Simulation summary

Formula  Symmetry  Theory  Directional harmonic mean hole mass ⟨1/mh*⟩⁻¹ [mₑ]  Hill-averaged shear modulus GH [GPa]  Hill-averaged Young's modulus [GPa]  Elastic constant C11 [GPa]  Elastic constant C12 [GPa]
tetragonal PbTi2SnO6  P4/mmm  DFT (PBEsol)  0.386  95.64  245.9  318.7  127.3